Calculated properties

When orthorhombic LiLa2Ge6 (space group Amm2) is calculated with r2SCAN, the width of the photon-energy interval showing hyperbolic behaviour is 0.05 eV, the CIELAB chroma C*ab is 5, the lightness L* is 79, the a* is 1, the color coordinate b* is 5 and the minimum ħω_p over polarizations is 2.01 eV.